First-principles data

a (110)-oriented Sc$_{5}$Pd$_{4}$Au surface (P4/mmm, tetragonal) (film 9.2 angstroms in thickness) was studied in DFT-PBEsol, where its specific surface energy equals 1.27 J/m^2.
Within r2SCAN+rVV10, the (001) surface of Hf2Sb (I4/mmm) (14.2 Å film) (remark: doubtful: it includes the strain energy of another functional's geometry) is found to have a specific surface energy of 2.73 J/m^2.
The (10-10) surface of Ta3W4Mo2 (P-3m1) (7.8 Å film) was studied in WC (remark: doubtful: it includes the strain energy of another functional's geometry), where its specific surface energy equals 3.48 J/m^2.
a (11$\bar{2}$0)-oriented 211 MAX phase Hf$_{2}$AlC surface (film 6.5 angstroms in thickness) was studied in PET-OMAD-S (machine-learned potential), where its specific surface energy equals 2.25 J/m^2.
a (11$\bar{2}$0)-oriented Si$_{4}$CGe$_{3}$ surface (P3m1, trigonal) (film 9.2 angstroms in thickness) was studied in hybrid DFT (HSE06) (remark: doubtful: it includes the strain energy of another functional's geometry), where its specific surface energy equals 0.51 J/m^2.
Within hybrid DFT (HSE06), a (110)-oriented Mg$_{4}$Ag$_{5}$Bi surface (P4/mmm, tetragonal) (film 4.8 angstroms in thickness) (remark: doubtful: it includes the strain energy of another functional's geometry) is found to have a specific surface energy of 0.68 J/m^2.
Within MACE-MPA-0 (machine-learned potential), a (010)-oriented Y$_{4}$ZnGa$_{3}$ surface (Imm2, orthorhombic) (film 8.6 angstroms in thickness) is found to have a specific surface energy of 1.19 J/m^2.
a (10$\bar{1}$0)-oriented Hf$_{3}$Rh$_{2}$NiGa$_{3}$ surface (P$\bar{6}$2m, hexagonal) (film 6.1 angstroms in thickness) was studied in DFT (r2SCAN), where its specific surface energy equals 2.22 J/m^2.
Within r2SCAN+SOC, the (001) surface of Ti4CSb2 (I4/mmm) (7.0 Å film) is found to have a specific surface energy of 0.71 J/m^2.
Within DFT-PBEsol, a (100)-oriented Ru$_{3}$Al$_{2}$B$_{2}$ surface (Cmmm, orthorhombic) (film 4.5 angstroms in thickness) is found to have a specific surface energy of 3.10 J/m^2.
a (110)-oriented Sc$_{2}$Cu$_{2}$Sn surface (Cmmm, orthorhombic) (film 11.9 angstroms in thickness) was studied in DFT (r2SCAN), where its specific surface energy equals 1.55 J/m^2.
Within DFT-PBEsol, a (11$\bar{2}$0)-oriented Co$_{6}$Pd surface (R$\bar{3}$m, rhombohedral) (film 5.0 angstroms in thickness) is found to have a specific surface energy of 2.50 J/m^2.
Within DFT-PBEsol, the (0001) surface of Pt3Sn (P63/mmc) (4.6 Å film) is found to have a specific surface energy of 1.31 J/m^2.
a (10$\bar{1}$0)-oriented ReB2-type ruthenium diboride surface (film 10.0 angstroms in thickness) was studied in DFT-PBEsol, where its specific surface energy equals 2.56 J/m^2.
The (010) surface of Pd5CuGa6 (Cmmm) (13.0 Å film) was studied in DFT (r2SCAN), where its specific surface energy equals 0.87 J/m^2.
a (001)-oriented Cs$_{4}$RuO$_{4}$ surface (I4/m, tetragonal) (film 11.8 angstroms in thickness) was studied in hybrid DFT (HSE06) (remark: not the ground state), where its specific surface energy equals 0.16 J/m^2.
Within DFT (LDA), the (001) facet of thallous chloride (TlCl) (Fm$\bar{3}$m, cubic) (film 12.7 angstroms in thickness) (remark: doubtful: it includes the strain energy of another functional's geometry) is found to have a specific surface energy of 0.13 J/m^2.
The (11-20) surface of Mg4Pd2GaAl (P-6m2) (8.8 Å film) was studied in PET-OMAD-S (machine-learned potential), where its specific surface energy equals 1.11 J/m^2.
Within DFT-PBEsol, a (010)-oriented Rb$_{3}$Li$_{2}$I$_{5}$ surface (Immm, orthorhombic) (film 9.1 angstroms in thickness) (remark: doubtful: the cells may differ in a second way, such as a distortion that only some of them made, so their differences needn't come from the stated change) is found to have a specific surface energy of 0.12 J/m^2.
The (10$\bar{1}$0) facet of diiron silicide (Fe$_{2}$Si) (P$\bar{6}$2m, hexagonal) (film 11.1 angstroms in thickness) was studied in PET-OMat-S (machine-learned potential), where its specific surface energy equals 2.18 J/m^2.
Within hybrid DFT (HSE06), a (001)-oriented MnGa$_{12}$ surface (Im$\bar{3}$, cubic) (film 7.5 angstroms in thickness) (remark: doubtful: it includes the strain energy of another functional's geometry) is found to have a specific surface energy of 0.46 J/m^2.
a (11$\bar{2}$0)-oriented TlCdInBr$_{6}$ surface (P312, trigonal) (film 14.0 angstroms in thickness) was studied in DFT-PBEsol, where its specific surface energy equals 0.13 J/m^2.
Within mBEEF, a (11$\bar{2}$0)-oriented IrRh$_{2}$Pt surface (R$\bar{3}$m, rhombohedral) (film 12.2 angstroms in thickness) (remark: doubtful: it includes the strain energy of another functional's geometry) is found to have a specific surface energy of 2.52 J/m^2.
Within r2SCAN+rVV10, a (101)-oriented Zr$_{5}$AlPb$_{2}$ surface (I4/mcm, tetragonal) (film 4.9 angstroms in thickness) (remark: doubtful: it includes the strain energy of another functional's geometry) is found to have a specific surface energy of 1.72 J/m^2.
a (110)-oriented NbPd$_{2}$ surface (I4/mmm, tetragonal) (film 4.7 angstroms in thickness) was studied in LDA (VWN) (remark: doubtful: it includes the strain energy of another functional's geometry), where its specific surface energy equals 2.03 J/m^2.
Within HSEsol, a (001)-oriented Au$_{6}$Ag$_{5}$In surface (Immm, orthorhombic) (film 6.1 angstroms in thickness) (remark: doubtful: it includes the strain energy of another functional's geometry) is found to have a specific surface energy of 1.18 J/m^2.
Within DFT-PBEsol, a (11$\bar{2}$0)-oriented NaZrS$_{2}$ surface (R$\bar{3}$m, rhombohedral) (film 3.6 angstroms in thickness) is found to have a specific surface energy of 0.77 J/m^2.
The (100) surface of NbAsO5 (P4/n) (9.9 Å film) was studied in r2SCAN+D3(BJ)-ATM+SOC (remark: doubtful: it includes the strain energy of another functional's geometry), where its specific surface energy equals 1.33 J/m^2.
The (110) surface of TiMnCoGe (F-43m) (6.1 Å film) was studied in DFT (r2SCAN) (remark: doubtful: it includes the strain energy of another functional's geometry), where its specific surface energy equals 1.80 J/m^2.
Within DFT-PBEsol, a (010)-oriented MnIr$_{5}$ surface (Cmmm, orthorhombic) (film 5.7 angstroms in thickness) is found to have a specific surface energy of 3.12 J/m^2.
Within DFT-PBEsol, the (110) surface of NbAu4Ag (P4/mmm) (4.1 Å film) is found to have a specific surface energy of 1.46 J/m^2.
a (110)-oriented Sc$_{2}$RuCo surface (Fm$\bar{3}$m, cubic) (film 4.4 angstroms in thickness) was studied in PET-OMat-S (machine-learned potential), where its specific surface energy equals 1.59 J/m^2.